Computed values

the CdSeTeZn (11-20) surface (R3m, rhombohedral) (6.4 Å slab) was studied in WC, where its E_vac − E_VBM equals 5.5 eV. the AlInSb2 (11-20) surface (R3m, rhombohedral) (4.5 Å slab) was studied in DFT (PBE), where its E_vac − E_VBM equals 5.0 eV. the rock-salt FNa (001) surface (7.0 Å slab) was studied in DFT (PBEsol), where its E_vac − E_VBM equals 6.7 eV. The (001) surface of Nb3N5 (Cmcm) (5.2 Å film) was studied in PW91, where its E_vac − E_VBM equals 5.2 eV. Within revPBE, the CdTe2Zn (11-20) surface (R3m, rhombohedral) (9.0 Å slab) is found to have an E_vac − E_VBM of 5.2 eV. Within HSE06 hybrid DFT, a two-dimensional crystal of Ga3Ge4Te4Tl (Cm, monoclinic) (N = 2 layers) (remark: doubtful: the step to a band edge, which was taken from another method's bands, may not hold here) is found to have an E_vac − E_VBM of 4.7 eV. Within PBE+D3(BJ), a sheet of Janus SnSSe (P3m1) (3 layers) (remark: doubtful) is found to have an E_vac − E_VBM of 6.4 eV. A two-dimensional crystal of HfS2 was studied in HSE06 hybrid DFT, where its E_vac − E_VBM equals 6.9 eV. the CdNa4S4Zn (001) surface (I222, orthorhombic) (10.9 Å slab) was studied in r2SCAN meta-GGA, where its E_vac − E_VBM equals 5.1 eV. The (11-20) surface of In2AlSb3 (P3m1) (9.1 Å film) was studied in HSE06@PBE, where its E_vac − E_VBM equals 5.0 eV. Within HSE06@PBE, the Ga2InP3 (010) surface (Imm2, orthorhombic) (11.8 Å slab) is found to have an E_vac − E_VBM of 5.7 eV. the IIn (010) surface (Cmcm, orthorhombic) (6.2 Å slab) was studied in DFT-LDA, where its E_vac − E_VBM equals 4.9 eV.